DFT results

## CaRhBi (Pnma), (010) surface
r2SCAN+rVV10 results
E_surf: 1.01 J m⁻²

## zirconium palladium nitride (Zr4Pd2N) (Fd-3m), (210) slab
r²SCAN results
E_surf: 2.08 J m⁻²

## yttrium platinum germanide (Y2PtGe) (P2_1/m), (012) slab
PBEsol results
E_surf: 1.15 J m⁻²

## titanium silicide (Ti2Si) (P-62m), (10-11) slab
r²SCAN results
E_surf: 2.38 J m⁻²

## Bi2TiO5 (Cmc21), (100) surface
PBEsol results
E_surf: 0.72 J m⁻²

## copper gallium selenide (CuGa5Se8) (P-42m), (001) slab
r²SCAN results
remark: may be polar
E_surf: 0.40 J m⁻²

## intermetallic ZrW2 (Fd-3m), (111) slab
r²SCAN results
E_surf: 3.25 J m⁻²

## sodium magnesium arsenide (NaMgAs) (P4/nmm), (001) slab
r²SCAN results
E_surf: 0.32 J m⁻²